Y2PdAu3Zn10 [Cm] was studied in DFT-PBEsol, where its average bond length from Au to its 7 closest atoms equals 2.636 Å and its average bond length from Pd to its 7 closest atoms equals 2.565 Å.

Within DFT-r2SCAN, Ni₂PtAuBi₆ [Pm] is found to have an average bond length from Au to its 7 closest atoms of 3.028 Å and an average bond length from Pt to its 7 closest atoms of 2.902 Å.